DFT results

compound	symmetry	method	remark	RbVOBr4–RbVOCl4 mixing energy (C2 endmembers as reference) [meV/atom]
RbVOBr2Cl2	C2	B1WC	doubtful: it includes the strain energy of another functional's geometry	3.149